Task: estimate the r2SCAN+D3(BJ) result for a substitutional Ta impurity at the Ga site in β-gallium monosulfide (P6₃/mmc) (1 in 16).
Answer: lattice parameter a 3.597 Å, length of lattice vector c 15.52 Å, average bond length at the dopant site (4 nearest neighbors) 2.417 Å and change in average atomic volume 1.093 %

Q: What does HSE06 give for VMo₄GeSi₂ (I4/mcm)?
A: The electronic density of states near the Fermi level (within about 0.4 eV) is 0.415 states/eV per atom.

Q: What does r2SCAN+SOC give for Nb₈Pd(001) (Fmmm) (13.7 Å film)?
A: The electronic density of states near the Fermi level (within about 0.2 eV) is 1.095 states/eV per atom.

Q: What does r2SCAN+SOC give for a substitutional Pd impurity at the Ni site in TaNbNi (Fmmm) (1 in 12)?
A: The electronic density of states near the Fermi level (within about 0.4 eV) is 0.903 states/eV per atom.

Task: estimate the r2SCAN result for MgAu₅Ag₂ (C2/m).
Answer: electronic density of states near the Fermi level (within about 0.4 eV) 0.271 states/eV per atom

Task: estimate the r2SCAN result for a neutral vacancy on the Se sublattice (next to 6 Pb) in Pb₃Sn₂S₃Se₂ (Cm) (30-atom cell, from the pure elements).
Answer: formation energy 2.17 eV

Task: estimate the HSE06 result for a neutral vacancy on the O sublattice (site 2 of 3) in Ca₃ZnO₄ (Pmn2₁) (32-atom cell).
Answer: calculated largest spacing between adjacent energy levels near the Fermi level 2.253 eV and calculated energy separation between the highest filled and lowest empty states 2.253 eV

Q: What does PBEsol give for a neutral Zr self-interstitial in Zr₂N₂O (I4/mmm) (25-atom cell) (remark: doubtful: the moment doesn't fit the electron count, so bands are partly filled on this k-mesh)?
A: The calculated largest spacing between adjacent energy levels near the Fermi level is 1.234 eV and the calculated energy separation between the highest filled and lowest empty states is 0.000 eV.